First-principles data

Q: What does PET-OMat-S (machine-learned potential) give for Pd substituting for Si in Zr2Si (I4/mcm) (1 in 8)?
A: The substitution energy is 1.31 eV.

Q: What does HSE give for niobium substituting for titanium ($\mathrm{Nb_{Ti}}$) (site 2 of 2) in GaTi$_3$O (Cmcm) (1/18 substitution)?
A: The substitution energy is 0.66 eV.

Task: estimate the r²SCAN result for aluminum substituting for molybdenum ($\mathrm{Al_{Mo}}$) in MoP (P3m1) (1/18 substitution).
Answer: substitution energy 2.38 eV

Q: What does r²SCAN give for silicon substituting for carbon ($\mathrm{Si_{C}}$) in Nb$_2$CN (P-6m2) (1/8 substitution)?
A: The substitution energy is 4.10 eV.